Computed values

When rhombohedral In₃Al₂P₂As₃ (space group R3m) ((0001) in-plane biaxial strain of +1%, no out-of-plane cell relaxation) is calculated with PBEsol, the frequency of the lowest Γ-point optical mode (negative values denote imaginary frequencies) is 35.60 cm⁻¹.